Calculated properties

When silicon–hydrogen bond scission in SiH₃-H on reaction with OH⁻ under aqueous conditions (associative pathway, 3 additional explicit waters, etchant concentration 1 mol/L) is calculated with ωB97M-V/SMD//B3LYP-D4 (remark: this method missed its lab check), the electronic energy of the reactant complex relative to the isolated reactants is -11.7 kJ mol⁻¹, the Eel(TS1, Si-O formation) − Eel(separated reactants) is -6.1 kJ mol⁻¹, the first-intermediate (adduct) electronic energy relative to the free reactants is -24.9 kJ mol⁻¹, the electronic energy change from the isolated reactants to transition state 2 (Si-H bond dissociation) is 13.7 kJ mol⁻¹, the electronic energy of IM2 (bond cleaved, new group attached to the centre) with respect to the isolated reactants is 2.0 kJ mol⁻¹ and the ΔE(TS3, H transfer) relative to isolated reactants is 3.8 kJ mol⁻¹. We ran ωB97M-V/SMD//B3LYP-D4 on peracetic acid oxidation of the Ge–Ge bond of the Ge model cluster Ge(GeH₃)(OH)₂–GeH₃ in water (3 extra explicit H2O, [etchant] = 1 M, multistep oxidation pathway) (remark: this method missed its lab check) and found that its electronic energy of the reactant complex relative to the isolated reactants is -50.3 kJ mol⁻¹, its electronic energy of the first transition structure (Ge–O formation accompanied by 2 H transfers) measured from the reactants at infinite separation is 16.5 kJ mol⁻¹, its electronic energy ΔE of the addition intermediate referenced to the free reactants is -0.4 kJ mol⁻¹, its electronic energy of the second transition state relative to the separated reactants (Ge-O forms, Ge-Ge breaks and O-O breaks) is 50.1 kJ/mol and its ΔE_elec of the product complex vs. separated reactants is -433.0 kJ mol⁻¹.